First-principles data

formula & space group & method & result \\
\hline
triclinic PdAu$_{3}$Zn$_{8}$ & P1 & r²SCAN & V$_{zz}$(Pd) -5.97 ×10²¹ V/m²; EFG asymmetry parameter η at the Pd site 0.27; absolute value of the nuclear quadrupole coupling constant of palladium 95.3 MHz; highest ν$_{NQR}$(Pd) 28.2 MHz \\
rhombohedral Ba$_{2}$Pd$_{6}$SiAs & R$\bar{3}$m & r²SCAN & V$_{zz}$(Ba) -5.24 ×10²¹ V/m²; EFG asymmetry parameter η at the Ba site 0.00; absolute value of the nuclear quadrupole coupling constant of barium 29.9 MHz; highest ν$_{NQR}$(Ba) 15.0 MHz; V$_{zz}$(Si) -5.65 ×10²¹ V/m²; EFG asymmetry parameter η at the Si site 0.00 \\
triclinic C$_{15}$H$_{14}$N$_{2}$OS$_{2}$ & P$\bar{1}$ & r2SCAN+rVV10 & V$_{zz}$(O) -15.2 ×10²¹ V/m²; EFG asymmetry parameter η at the O site 0.13; absolute value of the nuclear quadrupole coupling constant of oxygen 9.38 MHz; highest ν$_{NQR}$(O) 2.81 MHz \\
LaCu2Al3 & Cmcm & r²SCAN & V$_{zz}$(La) -7.12 ×10²¹ V/m²; EFG asymmetry parameter η at the La site 0.12; absolute value of the nuclear quadrupole coupling constant of lanthanum 35.4 MHz; highest ν$_{NQR}$(La) 7.58 MHz; V$_{zz}$(Cu) -1.68 ×10²¹ V/m²; EFG asymmetry parameter η at the Cu site 0.41 \\
orthorhombic Sc$_{3}$Mg$_{3}$Ag$_{2}$ & Pmmm & r²SCAN & V$_{zz}$(Ag) 4.59 ×10²¹ V/m²; EFG asymmetry parameter η at the Ag site 0.74 \\
hexagonal LaPdSb & P6$_{3}$mc & r2SCAN+rVV10 & V$_{zz}$(La) -0.33 ×10²¹ V/m²; EFG asymmetry parameter η at the La site 0.00; absolute value of the nuclear quadrupole coupling constant of lanthanum 1.65 MHz; highest ν$_{NQR}$(La) 0.353 MHz; V$_{zz}$(Pd) 13.2 ×10²¹ V/m²; EFG asymmetry parameter η at the Pd site 0.00 \\
orthorhombic BaYCuS$_{3}$ & Cmcm & r²SCAN & V$_{zz}$(Ba) -2.63 ×10²¹ V/m²; EFG asymmetry parameter η at the Ba site 0.30; absolute value of the nuclear quadrupole coupling constant of barium 15.0 MHz; highest ν$_{NQR}$(Ba) 7.62 MHz; V$_{zz}$(Y) 1.52 ×10²¹ V/m²; EFG asymmetry parameter η at the Y site 0.16 \\
orthorhombic Rb$_{2}$LiNbTe$_{4}$ & Fddd & r2SCAN+rVV10 & V$_{zz}$(Te) 1.35 ×10²¹ V/m²; EFG asymmetry parameter η at the Te site 0.58 \\
tetragonal LaHfPd$_{2}$ & P4/mmm & r²SCAN & V$_{zz}$(La) -23.4 ×10²¹ V/m²; EFG asymmetry parameter η at the La site 0.00; absolute value of the nuclear quadrupole coupling constant of lanthanum 116 MHz; highest ν$_{NQR}$(La) 25.0 MHz; V$_{zz}$(Hf) 14.5 ×10²¹ V/m²; EFG asymmetry parameter η at the Hf site 0.00 \\
Hf6RhGa2 & P-62m & r²SCAN & V$_{zz}$(Rh) 19.6 ×10²¹ V/m²; EFG asymmetry parameter η at the Rh site 0.00; V$_{zz}$(Ga) 9.97 ×10²¹ V/m²; EFG asymmetry parameter η at the Ga site 0.00; absolute value of the nuclear quadrupole coupling constant of gallium 41.2 MHz; highest ν$_{NQR}$(Ga) 20.6 MHz \\
cubic K$_{2}$CaNiF$_{6}$ & Fm$\bar{3}$m & r2SCAN+U & V$_{zz}$(K) 0.00 ×10²¹ V/m²; V$_{zz}$(Ca) 0.00 ×10²¹ V/m²; V$_{zz}$(Ni) 0.00 ×10²¹ V/m²; V$_{zz}$(F) 5.04 ×10²¹ V/m²; EFG asymmetry parameter η at the F site 0.00 \\
triclinic BaSrCeBiO$_{6}$ & P$\bar{1}$ & r²SCAN & V$_{zz}$(Ba) -5.56 ×10²¹ V/m²; EFG asymmetry parameter η at the Ba site 0.73; absolute value of the nuclear quadrupole coupling constant of barium 31.7 MHz; highest ν$_{NQR}$(Ba) 17.2 MHz; V$_{zz}$(Sr) -7.05 ×10²¹ V/m²; EFG asymmetry parameter η at the Sr site 0.26 \\